[r²SCAN] CsLaS2 (R-3m), neutral point defect V_S, 28-atom supercell, +2% in-plane biaxial strain, (0001)-oriented in the ordered crystal's frame (remark: doubtful: the moment doesn't fit the electron count, so bands are partly filled on this k-mesh): net spin magnetisation per cell = 0.799 μ_B, maximum atom-resolved spin moment = 0.031 μ_B
[revTPSS] ordered Rb0.5K0.5AlF4 (Cmmm), neutral point defect V_Al, periodic cell with 24 atoms: computed largest Eg near the Fermi energy = 5.353 eV, computed HOMO-LUMO gap = 1.469 eV
[r²SCAN] CaHg (Cmmm), neutral Ca vacancy, under +1% of biaxial strain in the (110) plane, 32-atom cell, Hg-rich (remark: doubtful): defect formation energy = 0.92 eV
[BLYP] Si2CGe (P3m1), neutral point defect C_i, periodic cell with 32 atoms: electronic DOS in a window of about ±0.4 eV centered on the Fermi energy = 0.195 states/eV per atom